DFT results

Compound, Symmetry, System, Method, Result
K4NaLiB2P4, Cm, at 3 GPa, HLE17, onset of strong absorption (10 per μm) 2.792 eV; reflectance at 589 nm 18.49 %; refractive index at 589 nm 2.509; extinction coefficient at 589 nm 0.000; refractive index at 193 nm 1.844; extinction coefficient at 193 nm 1.040
PbSi5, Fmm2, "ε_[100] = -1%, uniaxial", SevenNet-0 (machine-learned potential), volume 25 Å³ per atom
Hf2FePdP2, P-4m2, -, TPSS, hole mass (harmonic mean over directions) 0.847 m_e
Sr2SeI2, R-3m, -, SevenNet-0+D3(BJ) (machine-learned potential), elastic constant C44 5.58 GPa; Poisson's ratio (Hill average) 0.310